Simulation summary

CsMg6Al5Te14 in P1 was studied in r²SCAN, static, by perturbation theory, where its static SHG coefficient d for parallel polarizations in the optimal direction equals 21.10 pm/V and its static Kurtz–Perry coefficient d_KP equals 14.07 pm/V.